Formula; Case; Theory; Remark; Bader charge on Ga [e]; Total Bader charge of the ligands [e]; Outward shift of the Ga atom [Å]; Shortest gallium–surface bond length [Å]; Number of surface atoms still bonded to the Ga atom
clean (010) facet of β-Ga₂O₃; top Ga atom (originally bonded to 3 O) carrying 3 CF3COO (the surface has 3 H on its O atoms), 1.37 nm² cell; r2SCAN+rVV10; "a state may be metastable; crowded by its periodic images; the surface is metastable, as it has a lower form"; 2.02; -2.18; 1.76; 1.87; 2